When Al(111) with Ge in a quarter of its top layer is calculated with r2SCAN+rVV10 (remark: the added element's arrangement is assumed), the work function is 4.2 eV.
We ran r2SCAN+rVV10//rev-vdW-DF2 on the (101) face of Ni₂Si (dinickel silicide) (space group Pnma, no. 62) (outer planes as cut: Si/Ni/Ni/Ni at depths of 0.0/0.3/0.6/0.7 Å, axes: 5.0 × 3.7 × 7.0 Å) (remark: not checked against measurements) and found that its work function is 5.0 eV. Measurements on Ni2Si (Pnma) find a work function of 4.94 eV.
We ran r2SCAN+rVV10 on a pseudomorphic rhenium film two atomic layers thick on (0001)-oriented ruthenium (remark: the added element's arrangement is assumed) and found that its work function is 5.3 eV.
When Ir3Ga surface alloy on Ir(111), confined to the top layer is calculated with RPBE (remark: the added element's arrangement is assumed), the work function is 5.0 eV.
When the (111) face of CuAl intermetallic (space group C2/m, no. 12) (outer planes as cut: Cu/AlCu/Cu/Al2 at depths of 0.0/0.3/0.7/1.4 Å, axes: 12.1 × 4.1 × 6.9 Å) is calculated with rev-vdW-DF2 (remark: not checked against measurements), the work function is 4.6 eV.
We ran GGA-PBEsol on Ta3Zr surface alloy on Ta(110), confined to the top layer (remark: the added element's arrangement is assumed) and found that its work function is 4.6 eV.
We ran rev-vdW-DF2 on the (102) face of RhSi (rhodium silicide) (space group Pnma, no. 62) (outer planes as cut: Rh/Si/RhSi/Si at depths of 0.0/0.1/0.5/0.8 Å, axes: 5.6 × 3.1 × 6.4 Å) (remark: not checked against measurements) and found that its work function is 5.0 eV.
We ran GGA-PBEsol on Au(111) under 1.5% of biaxial compression and found that its work function is 5.2 eV.
We ran r2SCAN+rVV10 on rescaled PBEsol geometries on the (331) face of NiSi₂ (nickel disilicide) (fluorite structure, unreconstructed, terrace ending in a whole Si-Ni-Si layer, vicinal to (111), second lowest-energy edge termination in PBEsol at midway chemical potentials, whose least coordinated atom is Ni with 4 neighbours, with 1 fewer Si atom per period than the crystal and its terraces would have) (remark: not checked against measurements) and found that its work function is 4.8 eV.
We ran r2SCAN+rVV10 on W3Pb surface alloy on W(110), confined to the top layer (remark: the added element's arrangement is assumed) and found that its work function is 4.3 eV.
We ran r2SCAN+rVV10 on Mo3Cr surface alloy on Mo(110), confined to the top layer (remark: the added element's arrangement is assumed) and found that its work function is 4.7 eV.
We ran r2SCAN+rVV10 on a coherently strained Zn monolayer on Cu(100) (remark: the added element's arrangement is assumed) and found that its work function is 4.5 eV.
When the (210) face of PdAl intermetallic (space group P2₁3, no. 198) (outer planes as cut: Al/Pd/AlPd/AlPd at depths of 0.0/0.1/0.3/1.8 Å) is calculated with rev-vdW-DF2 (remark: not checked against measurements), the work function is 4.4 eV.
We ran r2SCAN+rVV10//rev-vdW-DF2 on the (100) face of PtSi (platinum silicide) (space group Pnma, no. 62) (outer planes as cut: Si/Pt2/Si/Si at depths of 0.0/1.0/2.0/2.8 Å, axes: 5.7 × 3.6 × 6.0 Å) (remark: not checked against measurements) and found that its work function is 5.1 eV. In experiments on PtSi (Pnma), the work function is 5.4 eV (300 K).
When the (100) face of TiSi (titanium monosilicide) (space group Pnma, no. 62) (outer planes as cut: Si/Ti/Ti/Si at depths of 0.0/0.9/1.8/2.7 Å, axes: 6.5 × 3.6 × 5.0 Å) is calculated with rev-vdW-DF2 (remark: not checked against measurements), the work function is 4.9 eV.
We ran r2SCAN+rVV10//rev-vdW-DF2 on the (103) face of Al₃Ta (tantalum trialuminide) (space group I4/mmm, no. 139) (outer planes as cut: Al/Al/Al/Ta at depths of 0.0/0.6/1.1/1.7 Å, axes: 3.8 × 3.8 × 8.6 Å) (remark: not checked against measurements) and found that its work function is 4.0 eV. Experiment gives Al3Ta (phase not stated) a work function of 3 eV (1500 K, approximate).